First-principles data

LAK on r2SCAN geometries predicts that an O atom (bonded to 1 In, 1 Ga and 1 Zn; 3.73 Å from the defect) at an O vacancy (charge +2; the missing O was bonded to 2 Ga and 1 Zn; nearest metals Ga at 2.2 Å, Zn at 2.3 Å, Ga at 2.6 Å, Zn at 3.0 Å and Ga at 3.3 Å) in amorphous InGaZnO4 of low density (5.24 g/cm³) (remark: such values missed their lab check; a learned potential made the glass; the structure isn't a minimum in HSE06; includes a lasting rearrangement of the glass) has an electric quadrupole coupling constant C_Q of the O-17 nucleus of 4.99 MHz.